DFT results

According to HSE06 on r2SCAN geometries, an O atom (bonded to 3 In and 1 Ga; 3.24 Å from the defect) at an O vacancy (charge 0; the missing O was bonded to 3 In and 1 Zn; nearest metals Zn at 1.6 Å, In at 1.6 Å, In at 2.3 Å, In at 2.5 Å and Ga at 3.6 Å) in InGaZnO₄ in the amorphous state (remark: such values missed their lab check; a learned potential made the glass) has a quadrupole coupling C_Q of ¹⁷O of 1.87 MHz.